When the F_O defect in a-In-Ga-O (In/Ga = 1/1) (O site, originally CN = 3 with r(O–Ga) = 1.84, 1.85 Å and r(O–In) = 2.18 Å) is calculated with r2SCAN (remark: a learned potential made the glass; not checked against measurements; one site in one model), the energy change on filling the oxygen vacancy from ½F2 (charge 0 before and +1 after, Fermi level at the conduction band edge, negative if favourable) is -4.27 eV and the energy change on filling the oxygen vacancy from ½F2 (charge +2 before and +1 after, Fermi level at the conduction band edge, negative if favourable) is -4.58 eV.

We ran rev-vdW-DF2 on the reaction Mo(NH)F3* → Mo(NH)F2* + F* on Mo/N-terminated β-Mo2N(001) and found that its TS Mo···F distance (bond cleavage) is 3.45 Å, its imaginary frequency of the transition state (magnitude, rigid slab) is 49 cm-1, its Bader charge on the adsorbate in the transition state (net) is -1.43 e and its ZPE difference between transition state and initial state is -0.02 eV.

When the gas-phase dissociation ScCl2(OMe)⁺ → ScCl2 + OCH3⁺ (rearranged) is calculated with ωB97M-V//ωB97X-D3(BJ) (remark: not checked against measurements; unsure, as CCSD(T) disagrees), the ΔE_diss(0 K) is 2.06 eV.

When Ni on Hf's site in monoclinic HfO2 (P21/c) (charge +1, spin 1/2, about C1 symmetry, nucleus: O with 3 Hf at 2.04 to 2.17 Å, 2.79 Å from the atom with the most spin) is calculated with HSE06 (remark: a lower, rearranged state exists; the ground state is unsure), the net p-electron spin within the atom's projector augmented-wave sphere is 0.029 electrons.

We ran RPBE//rev-vdW-DF2 on the reaction chain-C6* → CCCC* + C2* on Si-terminated tetragonal WSi2(112) (chain-C6: a chain of bare carbon atoms) (remark: not checked against measurements) and found that its ΔE_rxn (species adsorbed separately) is 1.14 eV.

We ran r2SCAN on oxygen diffusing interstitially in CuAl2 (I4/mcm) (highest-energy TS for 3D migration, O coordination: 2 Al + 2 Cu) and found that its Bader charge on O is -1.63 e and its QTAIM atomic basin volume of O is 11.7 Å^3.

When interstitial W at the 90° Shockley partial in Si (Fd-3m) (Burgers vector 1/6⟨112⟩, line along ⟨110⟩, glide plane (111), core structure: glide set, with the double-period reconstruction, one defect per 15.4 Å of line) is calculated with dielectric-dependent r2SCAN hybrid on r2SCAN geometries (remark: the same calculation in r2SCAN missed its lab check), the dislocation binding energy of the defect with charge 0, positive if attractive is 0.47 eV.

When a Vac_Sc center in ScAl (Pm-3m) is calculated with RPBE + defect scattering theory (remark: not checked against measurements), the specific residual resistivity (dilute limit) is 12.1 μΩ cm per at.%.

When tBuCOOH adsorbed on bare θ-TaN(0001), ending in Ta (molecular adsorbate, areal density 1.12 nm⁻²) is calculated with rev-vdW-DF2 (remark: the same calculation in r2SCAN+rVV10 missed its lab check; the surface is metastable, as it has a lower form; at best metastable, as a reacted form is lower in r2SCAN+rVV10), the ΔE_ads (negative means binding) is -2.62 eV.

When the reaction [C6H6N]* + HfCpCl3 → Cl* + [C6H6N]Hf(C5H5)Cl2 (HfCpCl3 = trichloro(cyclopentadienyl)hafnium) at a full inhibitor layer of aniline (bound by aniline → C6H6N* + ½ H2; 5.4 per nm²), less one molecule per cell, on bare Cu(111) (1.48 nm² cell, gas at 10 Pa) is calculated with transition-state theory on rev-vdW-DF2//r2SCAN+rVV10 (remark: not checked against measurements; a lower path may exist; with estimated vibrations), the log10 of the first-order rate constant for reaction of the adsorbed species, in s⁻¹, at 250 °C is -14.5.

When the silyl-transfer reaction IrH(CO)4 + SiH4 → Ir(SiH3)(CO)4 + H2 in the gas phase is calculated with CCSD(T)//ωB97X-D3(BJ) (remark: not checked against measurements), the ΔH_rxn at 298 K is -25.0 kJ mol⁻¹.

When MoCl5 adsorbed on a full inhibitor layer of butanethiol (bound by BuSH + OH* → C4H9S* + H2O; 5.7 per nm²), less one molecule per cell, on wurtzite CoO(0001) with 5.7 bridging OH per nm² (a model of native cobalt oxide) (A = 1.40 nm² per cell) is calculated with HSE06-D3(BJ)//r2SCAN+rVV10 (remark: not checked against measurements; it binds more strongly between the inhibitors; its electronic state is in doubt; the adsorbed precursor has a lower state, perhaps behind a barrier; the adsorbed precursor is ionized, so this holds only at about one per cell), the adsorption energy of the intact molecule, negative when bound is -0.47 eV.

We ran r2SCAN+rVV10 on chlorine-modified amorphous InGaZnO4 (bare starting surface, 6.0 substitutions/nm², each replacing one O with 2 Cl) (surface area of 1.16 nm² per cell) (remark: a rebuilt layer, which a real surface needn't reach; from a provisional projection; one patch of a glass that a learned potential made) and found that its ICOHP_avg,before of retained Ga–O back bonds for surface Ga that ends up bonded to 1 added Cl is -5.61 eV and its post-modification mean ICOHP of surviving back bonds to O at surface Ga bonded to 1 added Cl is -5.84 eV.

When one CH4 molecule in hydrogenated amorphous silicon, with 10% H (modelled as H12Si108) (at one cell's bottleneck, in a ring of 9 Si atoms, centred 1.64 Å from the nearest atom of the undisturbed glass, closest contact H to H 1.96 Å) is calculated with PBE0-D3(BJ) on r2SCAN+rVV10 geometries (remark: not checked against measurements; a learned potential made the glass; bonds of the glass change; a lower path may be missing), the energy barrier for permeation from the gas phase to the highest saddle point on the most favourable path through the glass is 5.72 eV and the migration energy Em (deepest site to the peak of the lowest-barrier path across the glass) is 5.78 eV.

We ran r2SCAN-D4//ωB97X-D3(BJ) on the gas-phase dissociative electron attachment e⁻ + As2H4 → AsH2⁻ + AsH2 (parent molecule: diarsane) (remark: not checked against measurements) and found that its thermodynamic energy threshold E_thr at 0 K is 0.83 eV.

When one impact of a neutral 14.3 eV Xe atom on bare Pt(111) (incident at 45° from the normal, on a line that passes 0.89 Å from Pt at the top and 1.11 Å from Pt at the top, slab at 0 K, depths below the host's highest atom, negative above it) is calculated with r2SCAN molecular dynamics (remark: one trajectory, not a mean), the total kinetic energy of the slab atoms after 1.3 fs is 0.00 eV, the total kinetic energy of the slab atoms after 16.5 fs is 0.00 eV, the total kinetic energy of the slab atoms after 30.6 fs is 0.00 eV, the total kinetic energy of the slab atoms after 44.8 fs is 0.00 eV, the total kinetic energy of the slab atoms after 59 fs is 0.01 eV and the total kinetic energy of the slab atoms after 73.7 fs is 0.10 eV.

When the reaction Me-amd* → CH3NC(CH3)NCH2* + H* on Rh(111) (Me-amd: N,N'-dimethylacetamidinate) is calculated with harmonic transition-state theory on r2SCAN+rVV10//rev-vdW-DF2 (remark: the same calculation in rev-vdW-DF2 missed its lab check on barriers; the slab's lower magnetic state isn't used), the log10(kf/s⁻¹) at 200 °C is 9.9, the log10(kf/s⁻¹) at 300 °C is 10.5, the log10(kf/s⁻¹) at 400 °C is 10.9 and the log10(k_rev/s⁻¹) at 300 °C, per site at unit coverages is 5.6.

We ran ωB97M-V/SMD//B3LYP-D4 on the aqueous cleavage of the Si-N bond of Si(NH2)2(OH)-N(SiH3)2 (a cluster model of silicon nitride) by acid hydrolysis with H3O⁺ (3 further explicit waters, etchant at 1 mol/L, associative path) (remark: this method missed its lab check; probably overstates the barrier, as another protonated group would leave first; ωB97M-V's Si-N barriers are far below those from measured etch rates) and found that its gas-phase electronic component of the free-energy barrier at 25 °C is 100.1 kJ mol⁻¹, its continuum solvation contribution to the Gibbs energy of activation at 25 °C is -28.5 kJ mol⁻¹, its ΔZPE term of the free-energy barrier ΔG‡ at 25 °C is -7.9 kJ mol⁻¹, its thermal contribution to the activation enthalpy (excluding zero-point energy) at 25 °C is -7.7 kJ mol⁻¹ and its activation entropy term −TΔS‡ at 25 °C is 17.5 kJ mol⁻¹.

We ran B3LYP-D4/C-PCM on the first intermediate in the aqueous oxidation of the Ge-Si bond of GeH(SiH3)F-SiH3 (a cluster model of SiGe) by HO2⁻ (3 further explicit waters, etchant at 1 mol/L, multistep oxidation; at this point: adduct) and found that its Ge(central)–Si(leaving) bond length is 2.394 Å, its Ge–O bond distance (new bond) is 2.324 Å and its angle of the new bond relative to the bond to the leaving group is 87 degrees.

We ran LAK + Boltzmann transport with a constant mean free path on ScNi2 (Fd-3m) (r2SCAN-relaxed structure) (remark: the same calculation in r2SCAN missed its lab check) and found that its effective carrier density derived from the magnitude of the averaged Hall coefficient at 295 K is 7.58 ×10²² cm⁻³ and its 295 K Hall mobility per nm of MFP is 0.642 cm2/V·s.

We ran PBE0-D3(BJ)//ωB97X-D3(BJ) on the gas-phase ion-pair formation e⁻ + SiFCl3 → SiCl3⁺ + F⁻ + e⁻ (remark: not checked against measurements) and found that its thermodynamic energy threshold E_thr at 0 K is 11.06 eV.

When the gas-phase dissociative electron attachment e⁻ + SiMe3(vinyl) → SiMe3 + C2H3⁻ is calculated with CCSD(T)//ωB97X-D3(BJ) (remark: not checked against measurements), the thermodynamic energy threshold E_thr at 0 K is 3.63 eV.

We ran r2SCAN on near-interfacial H_i defect in an a-HfO2/a-SiO2 stack (0.4 Å inside a-SiO2 from interface 2, coordinated by 1 O (q = +1) or 1 Si (q = -1), EF = EV of a-HfO2, H2 molecule reference) (remark: one site in one model; not checked against measurements) and found that its ΔHf (q = +1) is -2.48 eV.

We ran ωB97M-V//r2SCAN+rVV10 on the reaction C3H9OSi* + H* → C3H10OSi at a full inhibitor layer of hexamethyldisilazane (bound by SiMe3(NHSiMe3) + H* → SiC3H9* + SiC3H11N; 2.8 per nm²) on OH-terminated amorphous SiO2 (4.1 OH nm⁻²) (A = 1.45 nm² per cell) (remark: r2SCAN+rVV10 missed its lab check on layers' densities and losses; one patch of a glass that a learned potential made; the slab has a lower form) and found that its reaction energy excluding product desorption is 1.45 eV, its ΔE_rxn to the separated products is 2.17 eV and its E_des of the gaseous product is 0.72 eV.